Computed values

Formula & Symmetry & Theory & States at the Fermi level [per eV per atom] \\
\hline
LaAgHg & P-6m2 & DFT (r2SCAN) & 0.48 \\